Crystal, Case, Functional, "Shortest hydrogen bond donated by the adsorbate's S-H group, H···O distance [Å]", Largest adsorption-induced change in S-H bond length [Å]
H2S adsorbed on α-cristobalite SiO2(101) with 4.9 Si-CH3 per nm², "coverage 0.61 per nm², intact", r2SCAN+rVV10, 2.28, 0.005